Crystal, Space group, System, Theory, Result
(11-20) trigonal Al2NP surface, P3m1, 12.2 Å film, PW91, electron affinity 4.04 eV
Hf2ZrSTeSe4, Cm, -, r²SCAN+D3(BJ), mixing enthalpy with respect to Cm Hf2ZrSSe5 and Cm Hf2ZrSTe5 1.000 meV/atom